DFT results

With r²SCAN, we obtain for Ce2Co2In (P4/mbm) a shear modulus of 33.2 GPa and a Young's modulus of 86 GPa. With r²SCAN, we obtain for Sr4La3Te4Cl6 (R-3m) a shear modulus of 17 GPa and a Young's modulus of 45 GPa. With r²SCAN, we obtain for CeZnSi (P63/mmc) a shear modulus of 62 GPa and a Young's modulus of 145 GPa. With r²SCAN, we obtain for TaOsGe (Pnma, no. 62) a shear modulus of 90 GPa and a Young's modulus of 242 GPa. With r²SCAN, we obtain for Hf2BeP2 (P63/mmc) a shear modulus of 91.4 GPa and a Young's modulus of 229 GPa. With r2SCAN+U, we obtain for La2TeF4 (R-3m, no. 166) a shear modulus of 42.3 GPa and a Young's modulus of 110 GPa. With r²SCAN, we obtain for Cs2HgF4 (I4/mmm) a shear modulus of 11 GPa and a Young's modulus of 30 GPa. Calculations on LaNd2Ta3O12 (Cmc21, no. 36) with r2SCAN+rVV10 yield a shear modulus of 71 GPa and a Young's modulus of 182 GPa.